Computed values

low-density amorphous InGaZnO4 (4.75 g/cm³), Zn atom (bonded to 4 O; 3.91 Å from the defect) at an O vacancy (charge 0; the missing O was bonded to 2 In, 1 Ga and 1 Zn; nearest metals Ga at 2.0 Å, Zn at 2.5 Å, In at 2.6 Å, In at 2.9 Å and Zn at 3.3 Å)
functional: HSE06 on r2SCAN geometries
remark: such values missed their lab check; a learned potential made the glass
quadrupole coupling C_Q of ⁶⁷Zn: 23.2 MHz